Simulation summary

gallium zinc oxide (amorphous, 1 Ga per 5 Zn), Zn atom (neighbours O at 1.92, 1.97 and 2.01 Å; H at 1.63 Å; nearest metal Zn at 2.93 Å; 1.63 Å from the defect) at an O vacancy holding one H (charge -1; as H on metal; the missing O was bonded to 4 Zn; nearest metals Zn at 1.9 Å, Zn at 2.0 Å, Zn at 2.1 Å, Zn at 2.2 Å and Zn at 3.4 Å); LAK on r2SCAN geometries (remark: such values missed their lab check; a learned potential made the glass; it may ionize in a larger cell; metals trap two of the electrons, and in HSE06 such forms are almost never as stable as charge +1); ⁶⁷Zn NQCC (C_Q) 13.9 MHz; electric field gradient asymmetry parameter 0.79
InAs (space group F-43m) doped with Ca to 1.1×10²¹ cm⁻³ (6.25% substitution of In), ordered doping with neutral centers, lattice parameters constrained to undoped r2SCAN+rVV10 values, excluding spin-orbit coupling; r2SCAN (remark: the same calculation in HSE06 missed its lab check); Moss–Burstein shift from rigid-band doping of the pure host to the same hole concentration 0.555 eV; rigid-band m*_opt of the dopant-free host at matched hole concentration 0.499 m_e; rigid-band unscreened plasma energy of the pristine host at equal hole density 1.75 eV
gas-phase dissociation GeCl3(OEt) → GeCl3 + OEt; CCSD(T)//ωB97X-D3(BJ) (remark: not checked against measurements; a structure keeps a stray imaginary mode); energy required to break the bond at T = 0 K 3.85 eV
indium zinc oxide (amorphous, 1 In per 1 Zn), In atom (neighbours O at 2.01, 2.03 and 2.14 Å; nearest metal Zn at 2.88 Å; 2.89 Å from the defect) with the most spin in its sphere at an O vacancy holding one H (charge 0; as H on metal; the missing O was bonded to 1 In and 2 Zn; nearest metals Zn at 1.6 Å, In at 2.1 Å, Zn at 2.3 Å, In at 2.9 Å and Zn at 3.4 Å); HSE06 on r2SCAN geometries (remark: not checked against measurements; a learned potential made the glass; this method's Ga and In couplings were 30 to 70% too small in two measured radicals; the isotropic part lacks core polarization; this form is never the stable one in HSE06); isotropic hyperfine interaction with the indium-115 nucleus 2930 MHz; ¹¹⁵In hyperfine interaction along the principal axis of weakest coupling 2828 MHz; principal ¹¹⁵In hyperfine coupling constant of intermediate magnitude 2829 MHz; largest-magnitude principal value of the ¹¹⁵In hyperfine tensor 3133 MHz
hydroxylated monoclinic HfO2(001), with 7.6 bridging OH per nm², Ta atom (in C8H24N4Ta; bonded to 4 N, and to 3 O of the surface) of the adsorbed product of the step O-H* + Ta(NMe2)5 → O-Ta(NMe2)4* + HNMe2, coverage 0.95 per nm²; r2SCAN ΔSCF on r2SCAN+rVV10 geometries (remark: its lab check passed, but had no case like this; its calibration, in a metal, may not carry over; the product may have lower forms; less sure for a transition metal in a compound); Ta 4f7/2 core ionization energy (relative to the vacuum level of the surface with no adsorbate, calibrated using one experimental peak) 30.44 eV
protonolysis reaction SnCl2I2(g) + HI(g) → SnClI3(g) + HCl(g); r2SCAN-D4//ωB97X-D3(BJ); Δ_rH(298 K) -19.7 kJ/mol
RhSi [Pnma], diffusion of interstitial Pt, c > a > b; r2SCAN; net Bader charge of the Pt atom in the transition state -1.29 e; m_Pt at the TS 0 μB; V_rel (saddle point) 20.9 Å^3; closest Pt-Si contact in the saddle-point configuration 2.25 angstrom; closest Pt-Rh contact in the saddle-point configuration 2.55 angstrom
gaseous Cu(OH)(iPr-amd), name: (N,N'-diisopropylacetamidinato)(hydroxo)copper; G0W0@ωB97X-D3(BJ)//ωB97X-D3(BJ) (remark: not checked against measurements); BE of occupied level 1 (levels counted from the highest, degeneracies grouped) 7.8 eV; BE of occupied level 2 (levels counted from the highest, degeneracies grouped) 9.1 eV; BE of occupied level 3 (levels counted from the highest, degeneracies grouped) 9.7 eV; BE of occupied level 4 (levels counted from the highest, degeneracies grouped) 9.9 eV; BE of occupied level 5 (levels counted from the highest, degeneracies grouped) 10.0 eV; BE of occupied level 6 (levels counted from the highest, degeneracies grouped) 10.4 eV